Simulation summary

1. aqueous-phase rupture of the Sn–O linkage by HCl in a tin-oxo photoresist modeled as the cluster Sn(CH3)2(OH)-OSn(OH)2CH3, pathway with the new ligand coordinating to the metal first, 3 additional explicit waters, preformed etchant complex at 1 mol/L: LC-ωPBE-D3(BJ)/SMD//B3LYP-D4 (remark: this method missed its lab check; no saddle was found, so a constrained structure stands in for it; includes the metal's uptake of water; the metal may hold too few waters; forms with a further bridge, which can be much lower, were left out) ΔG of TS2 vs. separated reactants (Sn–O cleavage, 25 °C) -31.9 kJ mol⁻¹
2. monoclinic ZrO2 (P21/c), C on O's site next to Hf on Zr's site, charge -1, spin 1/2, on the O site with 4 Zr at a mean 2.21 Å, about C1 symmetry, nucleus: O with 4 Zr at 2.14 to 2.28 Å, 2.69 Å from the atom with the most spin: r²SCAN on HSE06 geometries (remark: this charge is never the stable one) ¹⁷O quadrupole coupling constant -0.78 MHz, spin-up minus spin-down electron count in the atom's Voronoi cell 0.025 electrons
3. perovskite BaTiO3 with 1 Mg and 1 W both substituting for Ti per 8 formula units, lowest in energy of the arrangements tried, relaxed to σij = 0, Cm space group: LDA (remark: not checked against measurements) calculated Eg 1.44 eV
4. pristine (111) facet of bixbyite-phase In2O3, etch step Cl2(g) → Cl (on 1 In and 1 O) + Cl (on 2 In), with the surface's In-O parted (Cl2 breaking its Cl-Cl bond), simulation cell of 1.78 nm²: transition-state theory on RPBE//r²SCAN+rVV10 (remark: not checked against measurements; a barrierless path may exist; a lower path may exist) log10(r/s⁻¹) for barrier crossing per vacant site from the gas at 1 Torr and 250 °C -1.6, log10(r/s⁻¹) for barrier crossing per vacant site from the gas at 1 Torr and 600 °C -0.1
5. α-cristobalite SiO2(101) at a hydroxyl coverage of 4.9 nm⁻² (one OH per silanol Si), reaction O-H* + Si(OMe)4 + NH3 → O-Si(OMe)3* + MeOH + NH3 (first ligand exchange), in-plane supercell area of 1.63 nm²: HSE06-D3(BJ)//r²SCAN+rVV10 (remark: not checked against measurements) co-adsorption energy, both molecules, before reaction (negative = bound) -1.78 eV, ΔE from infinitely separated reactants to infinitely separated products -0.69 eV, reaction energy at the best site found, after byproduct desorption and relative to the separated reactants -0.98 eV, reaction energy from isolated reactants to adsorbed products (before desorption) -1.78 eV, product desorption energy, both gaseous products 1.09 eV
6. α-Al2O3, Mg_Al–C_Al, lowest-energy configuration for each charge state: r²SCAN (remark: the supercell may bias an open shell's anisotropy; not checked against measurements) lowest principal value of the elastic dipole tensor for q = -1, EF = E_VBM (positive = expansive) 3.0 eV, P2 (principal elastic dipole components ordered P1 ≤ P2 ≤ P3, positive = expansive), q = -1, EF = E_VBM 5.4 eV, P1 in the -1 charge state for EF = Ev (elastic dipole principal values ordered P1 ≥ P2 ≥ P3, positive for dilatation of the crystal) 9.1 eV
7. monolayer GaSe-type AlSe on a polar monolayer of CuInP2Se6, √3×√3 on 1×1 cells, rotated by 30°, the polar layer strained to fit, the polar layer's dipole towards GaSe-type AlSe, which lies on its side with the Cu: optB86b-vdW (remark: not checked against measurements) ΔV (vacuum above minus vacuum below) 0.317 V
8. 4H-SiC, Ti_Si–Si_C, 4H polytype, charge 0, on the C site with 4 Si at 1.89 Å and the Si site with 4 C at 1.88 to 1.89 Å, atom: C with 3 Si at 1.85 to 1.87 Å and 1 Ti at 2.00 Å, 2.0 Å from the defect: r²SCAN ΔSCF (remark: such values missed their lab check) ΔEB(C 1s) relative to the same site in the perfect lattice -0.63 eV, C 1s core-level binding energy shift relative to the average over C sites in the perfect crystal -0.65 eV, initial-state contribution to the C 1s core-level shift relative to the same site in the perfect crystal -0.41 eV, final-state contribution to the C 1s core-level shift relative to the same site in the perfect crystal -0.22 eV
9. Re6/MoS2 monolayer, freestanding, with 1 in 16 top S atoms vacant, lowest-energy geometry found, no chemical reaction with the support: r²SCAN+rVV10 (remark: this method missed its lab check; each separated part has a vacancy of its own; rests on an intact structure that is metastable against reacting with the surface) reaction energy for cluster(N) → cluster(N−1) + isolated adatom, all adsorbed 1.62 eV, E_4 + E_2 − EN (adsorbed clusters, N the total number of atoms) 2.13 eV, E_3 + E_3 − EN (adsorbed clusters, N the total number of atoms) 3.77 eV
10. the reaction Rh(cod)* + O* → Rh* + cyclo[CH(O)CH2CH2CHCHCH2CH2CH]* on Rh(100), cod: 1,5-cyclooctadiene: optB88-vdW//rev-vdW-DF2 (remark: this method puts whole depositions too far uphill) reaction energy at infinite separation of the adsorbed species 0.84 eV
11. interstitial Rh in amorphous La2O3, in the +1 charge state, mean over the most stable site of each cell: r²SCAN (remark: this method missed its lab check; a learned potential made the glass) NN distance around Rh 2.06 Å
12. wurtzite ZnO (P63mc), V_Zn–Ga_Zn, spin magnetic moments of 2 and 1 μB in charge states +1 and 0, respectively: HSE06 (remark: such values missed their lab check) Franck–Condon energy EFC in final charge state +1, from the ground-state geometry of initial charge state 0 0.58 eV, Huang–Rhys factor in charge state +1, starting from the geometry of charge state 0 18, effective phonon energy ħΩ in charge state +1, along the +1/0 configuration coordinate 24 meV, Franck–Condon energy EFC in final charge state 0, from the ground-state geometry of initial charge state +1 0.75 eV, Huang–Rhys factor in charge state 0, starting from the geometry of charge state +1 21, effective phonon energy ħΩ in charge state 0, along the +1/0 configuration coordinate 30 meV
13. Zr-site Ag in amorphous Ru50Zr50, site-averaged: PBEsol on r²SCAN geometries (remark: not checked against measurements; a learned potential made the glass; only 1 site gave a value) substitutional energy with respect to bulk silver and bulk zirconium 1.74 eV
14. wet-chemical oxidation of the Si-H bond in a SiH(SiH3)2-H cluster representing silicon by aqueous HO2⁻, reactants plus 6 explicit H2O, etchant conc. 1 M, multistep oxidative route: ωB97M-V/SMD//B3LYP-D4 (remark: this method missed its lab check) largest free energy barrier at 25 °C measured from the reactants or any preceding minimum 87.7 kJ mol⁻¹, log10(k_Eyring/s⁻¹) per bond at 25 °C with 1 mol/L etchant -2.6, dilute-limit log k at 25 °C (k = second-order Eyring rate constant per bond in M⁻¹ s⁻¹) -2.6
15. diamond-cubic Ge (Fd-3m), As on Ge's site next to a vacancy of Ge, at the measured lattice, charge -2, spin 1/2, about Cs symmetry, nucleus: Ge with 4 Ge at 2.46 to 2.53 Å, 2.53 Å from the atom with the most spin, mean of 2 alike: DD-PBE0 on HSE06 geometries (remark: probably depends on the cell's size; sensitive to the k-mesh; the isotropic part lacks core polarization) ⁷³Ge Fermi contact hyperfine interaction -21.6 MHz, anisotropic ⁷³Ge hyperfine coupling constant b (A∥ = a + 2b) -2.95 MHz
16. wurtzite ZnO with Na on 16.7% of the cation sites and B on 16.7% of the cation sites, stress-free, one quasi-random Zn32Na8B8O48 cell: HSE06 on r²SCAN+rVV10 geometries (remark: this method missed its lab check) calculated Eg (counting any defect levels) 2.48 eV
17. wurtzite AlN, Co_Al center, defect conc. 1E20/cm3, q = +1, 5 unpaired e⁻, directional avg., excl. free-carrier scattering: HSE06 (partly with r²SCAN force constants) + T-matrix and Boltzmann transport (remark: the same calculation in r2SCAN missed its lab check on dopants that give free carriers; the defect's scattering is probably a little low; leaves out scattering by the defect's spin or reorientation) lattice thermal conductivity (T = 300 K, boundary mean free path Λb = 20 nm) 29.3 W/(m K), lattice thermal conductivity (T = 300 K, boundary mean free path Λb = 100 nm) 62.6 W/(m K), lattice thermal conductivity (T = 300 K, boundary mean free path Λb = 1000 nm) 115 W/(m K)
18. CH2OH* on (CH3)3CN-precovered Mo(321), 3.0 (CH3)3CN nm⁻², in-plane cell area 1.67 nm²: r²SCAN+rVV10//rev-vdW-DF2 (remark: the same calculation in rev-vdW-DF2 missed its lab check on clean surfaces; the layer has a lower arrangement that the search missed; the search may have missed a lower arrangement of the layer; the clean surface's cell may differ in width) adsorption energy difference from the bare surface (positive if weaker) 0.06 eV
19. freestanding (001)-oriented ZrO2 thin film 6 cation layers thick, cut from the ferroelectric orthorhombic Pca2_1 phase, polar axis along c, 1×2 supercell (53 Å²) with 2 OH⁻ adsorbed on the positive surface and 2 H⁺ on the negative surface, 2 Gd substituting for Zr and 1 oxygen vacancy, dopants in the outermost cation layer of the positive polar surface: LDA on r²SCAN+rVV10 geometries (remark: the same calculation in r2SCAN+rVV10 missed its lab check; includes a lasting rearrangement of the host; the doped film is only metastable with the dopants in the middle; includes a rearrangement of a face with the dopants in the middle) dopant segregation energy relative to the middle of the slab (negative = favorable) -0.152 eV per Gd
20. TaC (Fm-3m), I trapped at a vacancy of Ta, I next to 6 C: RPBE on rescaled r²SCAN geometries (remark: not checked against measurements; the small cell strains the interstitial, raising its energy) Eb of interstitial I to the vacancy (no ZPE, Eb > 0 for attraction) 7.32 eV, Eb(I–vacancy) for interstitial I (positive = bound, incl. r²SCAN ZPE) 7.33 eV
21. hexagonal La2O3 (P-3m1), H_i–Y_La, charge +1, C1 symmetry, local vibrational mode: the 2nd highest of 3, a bend or wag of H across its bond to O: r²SCAN H→D isotope shift of the defect's harmonic vibrational frequency -328.1 cm⁻¹, ratio of harmonic wavenumbers before and after replacing the H atom in the defect with deuterium 1.403
22. OH-terminated m-HfO2(-111) (terminal OH: 2.3 nm⁻², bridging OH: 2.3 nm⁻²), N atom (bonded to 2 C and Al) of intact adsorbed Al(NMe2)3, at a coverage of 0.76/nm²: r²SCAN ΔSCF on r²SCAN+rVV10 geometries (remark: its lab check passed, but had no case like this) N 1s core-level binding energy (CLBE, from the surface's pre-adsorption vacuum level, aligned to one measured peak) 402.15 eV
23. amorphous In-Zn mixed oxide with a molar In-to-Zn ratio of 5:1, O atom (bonded to 4 In at 2.13 to 2.40 Å) (the higher in coupling of 2 such), undefected host, quenched structure no. 5: r²SCAN with semicore states (remark: such values missed their lab check; a learned potential made the glass) ¹⁷O QCC (C_Q) 3.60 MHz
24. B-for-Si substitution at the Si-terminated NiSi2(111)/Ta-terminated TaN(0001) (WC-type) CSL interface, area per solute 0.88 nm², supercell with 7:12 surface cells, rotation angle 10.9°, in-plane strains in TaN of -1% and -1%: RPBE (remark: not checked against measurements; an idealized interface, with no sites tried inside the TaN) E_seg,min (from a substitutional site in bulk NiSi2, negative if bound) -1.06 eV